Simulation summary

Within r2SCAN+rVV10, a surface O atom (bonded to Al, and to W of the adsorbate; level with the adsorbate-free surface's top heavy atom) beside intact adsorbed WF6 on AlN (10-10) face with all top aluminum sites singly occupied by OH and all top nitrogen sites singly occupied by hydrogen (at a coverage of 1.08/nm²) (remark: the surface is metastable, as it has a lower form; partly dissociated, with a bond stretched by over 18%; at best metastable, as a reacted form is lower; a bond of the surface opens) is found to have an interatomic distance between bonded O and Al atoms of 2.06 Å and an O–W bond length to the adsorbate of 1.81 Å.